Computed values

saddle point for Si migration into the Rh(111) surface, 1.8 Si nm⁻², linking the most stable surface site with the most stable site at a depth of 2.15–4.3 Å by rev-vdW-DF2 (remark: the saddle leads to a state with a displaced host atom) => largest shift in a host atom's position 2.11 angstrom, host-lattice strain energy 5.84 eV